DFT-r2SCAN predicts that Ru (space group Fm-3m, cubic) (in uniaxial strain normal to (111), lateral lattice held) has a small-strain longitudinal modulus of 673 GPa.